| Crystal | Case | Method | Remark | Zn 2p3/2 core-level shift with respect to the substrate line [eV] |
|---|---|---|---|---|
| bare amorphous InGaZnO4 | Zn atom (in C2H5Zn; bonded to C, and to 2 O of the surface) of reacted ZnEt2 (split into C2H5Zn (on O) and C2H5 (on In)), coverage 0.86 per nm² | PBEsol ΔSCF on r2SCAN+rVV10 geometries | its lab check passed, but had no case like this; one small patch, and a learned potential made the glass; other products may be lower | 0.09 |
| hydroxyl-covered wurtzite-type ZnO(0001) bearing 5.6 bridge-bonded OH groups per square nanometer | surface Zn atom (bonded to 4 O; 1.3 Å below the adsorbate-free surface's top heavy atom; one of 3 alike) beside the adsorbed product of the step OH* + EtSH → SEt* + H2O, coverage 0.92 × 10¹⁴ cm⁻² | PBEsol ΔSCF on r2SCAN+rVV10 geometries | its lab check passed, but had no case like this; the slab has an unscreened polarization field; the slab's own field lowers the top's lines by roughly 0.2 eV against the substrate's; the product may have lower forms | 0.51 |